Calculated properties

Calculations on a Ga atom (bonded to 4 O; 3.43 Å from the defect) at an O vacancy (charge +2; the missing O was bonded to 2 In and 2 Ga; nearest metals Ga at 2.3 Å, In at 2.3 Å, Ga at 2.4 Å, In at 2.6 Å and Ga at 3.4 Å) in amorphous InGaO_x (In/Ga = 3/1) with HSE06 on r2SCAN geometries (remark: such values missed their lab check; a learned potential made the glass; includes a lasting rearrangement of the glass) yield a C_Q(⁷¹Ga) of 18.3 MHz. Calculations on the etch step CH3F(g) → CH3 (on 1 O) + F (on 3 La), with the surface's La-O formed (CH3F breaking its C-F bond) on h-La2O3(0001), bare (1.20 nm² cell) with HSE06-D3(BJ)//r2SCAN+rVV10 yield a calculated initial thin-slab band gap including surface states of 5.38 eV, a highest occupied level of the slab relative to the vacuum level before reaction of -6.45 eV, a pre-reaction lowest unoccupied energy level of the slab with respect to vacuum of -1.07 eV, a calculated electronic gap of the thin slab model at the TS geometry, counting surface states of 3.26 eV and a calculated band gap of the thin slab with adsorbed products, including surface states of 5.08 eV. Calculations on an In atom (bonded to 6 O at 2.09 to 2.30 Å) in amorphous InZnO_x (In/Zn = 1/1) (defect-free, quenched sample 6) with r2SCAN with semicore states (remark: such values missed their lab check, which had only other elements; a learned potential made the glass) yield a ¹¹⁵In quadrupolar coupling constant C_Q of -162 MHz. With HSE06 on r2SCAN geometries, we obtain for an H atom (neighbours Zn at 1.67 Å (which has 3 O), In at 2.04 Å (5 O); nearest O at 2.61 and 2.73 Å) at an O vacancy holding one H (charge -1; as H on metal; the missing O was bonded to 3 In and 1 Zn; nearest metals In at 2.2 Å, In at 2.2 Å, Zn at 2.3 Å, In at 2.3 Å and In at 3.1 Å) in amorphous InZnO_x (In/Zn = 1/2) (remark: such values missed their lab check, which had only other elements; a learned potential made the glass; it may ionize in a larger cell; metals trap two of the electrons, and in HSE06 such forms are almost never as stable as charge +1) a ²H QCC (C_Q) of 0.063 MHz and a quadrupolar asymmetry parameter ηQ of 0.17. Calculations on the fcc Cu Σ19(331)[1-10] STGB containing a solute Zn atom (one solute atom per 1.11 nm²) with r2SCAN (remark: this method missed its lab check) yield a segregation energy at the most stable site, relative to a substitutional site in bulk Cu (negative = favorable segregation) of -0.08 eV. With DD-r2SCAN, we obtain for a defect pair of a Sn substitutional on Hf and a C substitutional on O in monoclinic hafnium oxide [P2_1/c, monoclinic] (on the O site with 3 Hf neighbours at a mean 2.08 Å, net spin 1 μB at charge +3 and 0 μB at charge +2) (remark: it has rearranged away from the named sites; one charge is never the lowest (negative U); such values missed their lab check) a relaxation energy in charge state +3, from the equilibrium geometry of charge state +2 of 1.25 eV, a Huang–Rhys factor for lattice relaxation after the charge-state change +2 → +3, evaluated in charge state +3 of 31, an effective harmonic phonon energy of the q = +3 potential energy curve in the +3/+2 configuration coordinate diagram of 35 meV, a relaxation energy in charge state +2, from the equilibrium geometry of charge state +3 of 1.49 eV, a Huang–Rhys factor for lattice relaxation after the charge-state change +3 → +2, evaluated in charge state +2 of 33 and an effective harmonic phonon energy of the q = +2 potential energy curve in the +3/+2 configuration coordinate diagram of 41 meV. With a mean-field microkinetic model on RPBE//rev-vdW-DF2 (worse than guessing on published processes), we obtain for the three-pulse thermal ALD process for Ni2Al3 with Ni(PF3)4 first, AlI3 second and H2 third on Al-terminated Ni2Al3(10-11) (doses: 10 Pa for 2 s then 100 Pa for 10 s then 100 Pa for 10 s, with 5 s purges) (remark: this model missed its lab check; no growth of Ni2Al3; that may be false, as this functional puts deposition too far uphill) a net number of Al atoms deposited per unit area per cycle at 100 °C of -0.033 atoms/nm², a net number of Ni atoms deposited per unit area per cycle at 100 °C of -0.018 atoms/nm², a net number of Al atoms deposited per unit area per cycle at 300 °C of -0.015 atoms/nm² and a net number of Ni atoms deposited per unit area per cycle at 300 °C of -0.010 atoms/nm². Calculations on cubic cobalt aluminide (CoAl) [Pm-3m, cubic] (in biaxial tension in (100), equal strains in the plane, free along its normal) with r2SCAN (remark: run without spin, though a magnetic state lies lower at the highest stress; past the first instability in r2SCAN) yield a Co–Co bond length (most elongated bond, biaxial strain ε = 6%) of 2.989 angstrom, a Co–Co bond length (most elongated bond, biaxial strain ε = 8%) of 3.045 angstrom, a Co–Co bond length (most elongated bond, biaxial strain ε = 10%) of 3.102 angstrom, a Co–Co bond length (most elongated bond, biaxial strain ε = 12%) of 3.158 angstrom, a Co–Co bond length (most elongated bond, biaxial strain ε = 14%) of 3.215 angstrom and a Co–Co bond length (most elongated bond, biaxial strain ε = 16%) of 3.271 angstrom. Calculations on ScCl2(H2O)-NHSc(OH)2(H2O) (ScN cluster model) + HF + H3O⁺ at TS1 of aqueous Sc-N bond cleavage (3 further explicit waters, etchant at 1 mol/L, its parts already together, a path on which the metal first binds the new group; at this point: Sc-F forms) with B3LYP-D4/C-PCM yield a Sc–N distance to the leaving group of 2.194 angstrom, a magnitude of the unstable-mode frequency of 127 cm-1, a bond-forming Sc–F distance of 2.733 angstrom and a bond angle between the attacking and departing groups of 78 degrees. Calculations on Pd on Cd's site in zinc-blende CdTe [F-43m] with r2SCAN+rVV10 (remark: the spin is unsure) yield an unpaired-electron count n_unp at a net charge of +1 of 3, an unpaired-electron count n_unp at a net charge of 0 of 2, an unpaired-electron count n_unp at a net charge of -1 of 1, an unpaired-electron count n_unp at a net charge of -2 of 0.0, a m_loc(Pd), q = +1, PAW-sphere projection of 0.84 μ_B and a m_loc(Pd), q = 0, PAW-sphere projection of 0.71 μ_B. Calculations on the HCl-mediated splitting of the Zr–O bond in the Zr(OSiH3)2(OH)-OSiH3 cluster model of zirconium silicate in aqueous media (3 further explicit waters, etchant at 1 mol/L, its parts already together, a path on which the metal first binds the new group) with r2SCAN-D4/SMD//B3LYP-D4 (remark: this method missed its lab check; includes the metal's uptake of water; the metal may hold too few waters; forms with a further bridge, which can be much lower, were left out) yield a Gibbs free energy change from the separated reactants to the product complex at 25 °C of -34.5 kJ/mol. With PBEsol on HSE06 geometries, we obtain for a defect pair of a substitutional Te dopant and a substitutional Sn dopant in c-silicon (charge +1, spin 1/2, about C3v symmetry, nucleus: Te with 3 Si at 2.62 to 2.63 Å and 1 Sn at 2.83 Å, part of the defect, 2.62 Å from the atom with the most spin) (remark: probably depends on the cell's size; the isotropic part lacks core polarization; in a test radical the isotropic part was over 25% off the all-electron value) an A_iso(¹²⁵Te) of -2507 MHz and an anisotropic ¹²⁵Te hyperfine constant b (A∥ = a + 2b) of -6.15 MHz. With r2SCAN + T-matrix and Boltzmann transport, we obtain for a Mn substitutional on Si in 4H-silicon carbide [P6_3mc, hexagonal] (4H polytype, quasi-cubic (k) Si site, charge -1, 4 unpaired electrons, no free-carrier scattering, averaged over directions) (remark: this method missed its lab check on dopants that give free carriers; the defect's scattering is probably a little low; leaves out scattering by the defect's spin or reorientation; rough, as its electronic state depends on the k-points; sensitive to a small gap between the defect's levels) a threshold defect concentration (10% decrease in lattice thermal conductivity κ_lat, 300 K) of 2.6e+18 per cm³ and a threshold defect concentration (50% decrease in lattice thermal conductivity κ_lat, 300 K) of 4.9e+19 per cm³. Calculations on the band of the O-H stretch of OH bonded to Si (2 modes per cell) at the reacting site after the step O-H* + O-MoOCl3* → (O)2MoOCl2* + HCl (earlier: MoOCl4 binds at O-H and loses Cl as HCl) on OH-terminated amorphous SiO2 (4.1 OH nm⁻²) (1.5 nm² cell) with rev-vdW-DF2 (remark: one small patch, and a learned potential made the glass; the product may have lower forms) yield a mean bond distance of the stretching bonds of 0.970 angstrom. Calculations on H interstitial near the interface of SiO2 on both c-plane faces of 4H-SiC (model no. 3) (5.0 Å into the amorphous SiO2 from interface 1, the Si face, (0001), of 4H-SiC against SiO2, bonded to 1 O at charge +1, bonded to 1 Si at charge -1) with HISS (remark: one site in one model; shallow levels aren't counted) yield a favored charge state with the Fermi energy at the 4H-SiC VBM of 1 e and a defect charge state with the Fermi level at the conduction band edge of 4H-SiC of -1 e. With ωB97M-V/SMD//B3LYP-D4 with no outer waters, we obtain for aqueous-phase [Zr(C5H7O2)2(H2O)4]2+ (square antiprismatic, singlet, ligand bound by 4 carbonyl O; ligand, in any protonation state: acetylacetonate) an IAO net charge q(Zr) of 1.77 e, a mean intrinsic atomic orbital charge per acetylacetonate ligand of -0.29 e, an average intrinsic atomic orbital (IAO) charge per coordinated water molecule of 0.20 e and a q_IAO(most positive H) of 0.442 e. Calculations on H diffusing inward at the Si-terminated C49-TiSi2(021) surface (axes a < c < b, the most weakly bound atom of an adsorbed layer of 9.8 H atoms/nm² (8 per cell), with the others left on the surface, from its most stable site on the surface to that up to 2.37 Å deep) with r2SCAN+rVV10 on rescaled rev-vdW-DF2 geometries (remark: not checked against measurements; the real surface would probably be partly covered by its own adatoms) yield an effective barrier for the overall process, ZPE not included of 1.13 eV. Calculations on water attack on cluster-modeled SiCN (SiF3-NHSi(CH3)3) with Si-N bond rupture in aqueous solution (3 further explicit waters, in pure water, associative path) with ωB97M-V/SMD//B3LYP-D4 (remark: this method missed its lab check; the change with temperature is unreliable; rough, as its top isn't a saddle; ωB97M-V's Si-N barriers are far below those from measured etch rates) yield a free energy of activation ΔG_act (80 °C, max. rise from reactants or any prior minimum) of 36.2 kJ/mol, a log₁₀(k_TST/s⁻¹) per bond (pure H₂O, 80 °C) of 7.5, a free energy of activation ΔG_act (160 °C, max. rise from reactants or any prior minimum) of 51.4 kJ/mol and a log₁₀(k_TST/s⁻¹) per bond (pure H₂O, 160 °C) of 6.8. With HSE06, we obtain for interstitial O near the interface of ZrO2/SiO2 on Si(001) (0.2 Å into the amorphous SiO2 from interface 3, the second interface of SiO2 with ZrO2, bonded to 1 O + 2 Zr at charge 0, bonded to 2 Zr at charge -2) (remark: one site in one model; one charge is only metastable; the defect moves or rebonds away from this site; not converged with the cell's size; its depth differs with its charge; this method missed its lab check) a -1/-2 trap level above the silicon valence band edge of -1.35 eV, a trap level depth Ec − Et for the -1/-2 transition, relative to Ec of silicon of 2.48 eV, a defect level (-1/-2) above EV of a-ZrO2 of 1.95 eV, a separation between the amorphous ZrO2 conduction-band edge and the -1/-2 trap level, EC − Et of 3.12 eV, a defect level (-1/-2) above EV of a-SiO2 of 2.49 eV and a separation between the amorphous SiO2 conduction-band edge and the -1/-2 trap level, EC − Et of 4.98 eV. With rev-vdW-DF2, we obtain for RuCl4* → RuCl3* + Cl* over RuSi(110) in the CsCl structure type, Ru/Si-terminated, carrying 4.1 N(CH3)2/nm² (0.97 nm² cell) (remark: this method missed its lab check on clean surfaces' barriers; the surface itself rearranges; the layer rearranges into a higher form than its reference, and a lower one may exist; an adsorbed state may be short-lived; the saddle has no imaginary mode on a rigid slab) an activation energy from the adsorbed reactant of 0.44 eV. Calculations on one NO molecule in organosilicate glass (SiCOH) in porous form (methyl:Si = 2:3, cell formula Si27C18O45H54) (at one cell's lowest site, centred 3.07 Å from the nearest atom of the undisturbed glass, closest contact O to H 2.78 Å, at rest) with r2SCAN+rVV10 (remark: the glass is a bond-switching model; the search can miss sites where the gas takes an electron or reacts) yield an overall charge on the molecule by Bader partitioning of 0.00 e, a proportion of the isolated molecule's spin that remains localised on it of 0.99, an intramolecular bond distance of 1.164 angstrom, a max. glass-atom displacement of 0.10 angstrom and an energy cost of deforming the glass of 0.00 eV. With G0W0@ωB97X-D3(BJ)//ωB97X-D3(BJ), we obtain for gaseous Bi(OtBu)3 (name: tris(tert-butoxo)bismuth) (remark: not checked against measurements) a vertical ionization energy from occupied level 14 (counted from the HOMO, degenerate levels as one) of 14.2 eV, a vertical ionization energy from occupied level 15 (counted from the HOMO, degenerate levels as one) of 14.9 eV, a vertical ionization energy from occupied level 16 (counted from the HOMO, degenerate levels as one) of 15.3 eV, a vertical ionization energy from occupied level 17 (counted from the HOMO, degenerate levels as one) of 15.7 eV, a vertical ionization energy from occupied level 18 (counted from the HOMO, degenerate levels as one) of 17.0 eV and a vertical ionization energy from occupied level 19 (counted from the HOMO, degenerate levels as one) of 18.0 eV. With PBEsol ΔSCF on r2SCAN geometries, we obtain for Ca on Al's site next to Hf on Al's site in α-Al2O3 [R-3c] (charge 0, atom: Hf with 6 O at 2.01 to 2.06 Å, part of the defect) (remark: such values missed their lab check, which had only other elements; the frozen core may make Hf's shifts 10 to 20% too large) a Hf 4f XPS chemical shift vs. Hf on the Al site (q = +1) of -0.68 eV. With harmonic transition-state theory on r2SCAN+rVV10//rev-vdW-DF2, we obtain for Al(C2H5)3* → Al(C2H5)2* + C2H5* on Cl-precovered, Al-terminated RuAl(100) (5.6 Cl/nm²) (1.07 nm² cell) (remark: the same calculation in rev-vdW-DF2 missed its lab check on clean surfaces' barriers; the search may have missed a lower arrangement of the layer; may be too fast, as any rise to the separated fragments isn't counted) a base-10 logarithm of the forward reaction rate constant in s⁻¹ at 200 °C of 9.1, a base-10 logarithm of the forward reaction rate constant in s⁻¹ at 300 °C of 9.8 and a base-10 logarithm of the forward reaction rate constant in s⁻¹ at 400 °C of 10.4.